First-principles data

Ti₇TaN₈ (Fm3̄m, #225) was studied in PBEsol+SOC, where its resistivity rise at 300 K equals 0.42 % per K, its resistivity at 77 K equals 1.5 μΩ cm, its resistivity of 8nm wire along best of three axes at 300 K equals 22 μΩ cm, its current weighted mean free path at 300 K equals 3.5 nm, its Drude lifetime at 300 K equals 4.6 fs and its electronic thermal conductivity by Wiedemann Franz at 300 K equals 41 W/(m K). CaNi₂Si (P6₃/mmc, #194) was studied in DFT (r2SCAN), where its resistivity rise at 300 K equals 0.37 % per K, its resistivity at 77 K equals 1.6 μΩ cm, its resistivity of 8nm wire along best of three axes at 300 K equals 15 μΩ cm, its current weighted mean free path at 300 K equals 9.1 nm, its Drude lifetime at 300 K equals 13 fs and its electronic thermal conductivity by Wiedemann Franz at 300 K equals 62 W/(m K). ullmannite-type PdSbS (P2₁3, #198) was studied in PBEsol+SOC, where its resistivity rise at 300 K equals 0.37 % per K, its resistivity at 77 K equals 7.8 μΩ cm, its resistivity of 8nm wire along best of three axes at 300 K equals 110 μΩ cm, its current weighted mean free path at 300 K equals 8.7 nm, its Drude lifetime at 300 K equals 13 fs and its electronic thermal conductivity by Wiedemann Franz at 300 K equals 14 W/(m K). NbRh₃Ga₂ (P4/mmm, #123) was studied in DFT (r2SCAN), where its resistivity rise at 300 K equals 0.36 % per K, its resistivity at 77 K equals 1.8 μΩ cm, its resistivity of 8nm wire along best of three axes at 300 K equals 26 μΩ cm, its current weighted mean free path at 300 K equals 15 nm, its Drude lifetime at 300 K equals 16 fs and its electronic thermal conductivity by Wiedemann Franz at 300 K equals 69 W/(m K).